Computed values

amorphous SiO2 with 4.1 OH per nm², reaction O-H* + O-Ni(acac)* → (O)2Ni* + Hacac (later ligand exchange; following O-H* + Ni(acac)2 → O-Ni(acac)* + Hacac; the grafted Ni is bonded to one O, one OH and one Si of the surface), 1.45 nm² cell by ωB97M-V//r²SCAN+rVV10 (remark: not checked against measurements; a second program differs on some of this step's energies; a structure isn't fully relaxed; one patch of a glass that a learned potential made) => E_rxn, adsorbed final state, no desorption 0.86 eV
fivefold-coordinated site on GaF3(01-12), ligand transfer F* + Ga(NMe2)3 → NMe2* + GaF(NMe2)2, which hands NMe2 to a top Ga atom (originally bonded to 5 F), 2.01 nm² cell by HSE06-D3(BJ)//r²SCAN+rVV10 (remark: not checked against measurements; other bonds change too) => reaction energy at infinite separation of both reactants and products -0.36 eV, desorption energy (E_des) of the gas-phase product 2.15 eV